{"formula": "AlBr6Mg", "sg": "#225", "xc": "LDA", "density of states within about 0.2 eV of the Fermi level [states/eV per atom]": 0.661}
{"formula": "Ga2Al2N3P", "sg": "R3m", "xc": "r²SCAN", "formation energy [eV/atom]": -0.82}
{"formula": "AuO2Sr", "sg": "#12", "xc": "GGA-PBEsol", "volume [Å³/atom]": 15.6}
{"formula": "MgMnCu4Zn2", "sg": "P4/mmm", "case": "+1.5% biaxial strain in the (100) plane", "xc": "PBEsol+DMFT", "largest lasting moment of a d shell in the paramagnet [μB]": 3.362, "largest instantaneous moment of a d shell [μB]": 3.511}